First-principles data

crystal  symmetry  experimental value  method  result
tetragonal Gd2RuPd  P4/mmm  -  DFT-r2SCAN  density 10.35 g/cm³; energy above competing phases -21 meV/atom; cohesive energy 5.19 eV/atom; states at Fermi level 0.30 per eV per atom
rhombohedral ordered Rb0.5Li0.5ScO2  R-3m  -  DFT-r2SCAN  density 4.15 g/cm³; cohesive energy 5.77 eV/atom
tetragonal SrLa2S3F2  P4/nmm  -  DFT-r2SCAN  density 4.90 g/cm³; energy above competing phases 47 meV/atom; cohesive energy 5.70 eV/atom
B2 IrAl  -  density = 13.709 g/cm³ (X-ray)  DFT-r2SCAN  density 13.58 g/cm³; cohesive energy 6.40 eV/atom; states at Fermi level 0.19 per eV per atom